Co diffusion along the Σ5 twist grain boundary on the (001) plane of fcc Cu
functional: RPBE
remark: the same calculation in r2SCAN missed its lab check
migration barrier of the Co_Cu–V_Cu complex in the [310] direction: 0.29 eV
migration barrier of the Co_Cu–V_Cu complex in the [-130] direction: 0.29 eV
migration activation energy E_m of interstitial(cy) Co parallel to [310]: 0.23 eV
migration activation energy E_m of interstitial(cy) Co parallel to [-130]: 0.23 eV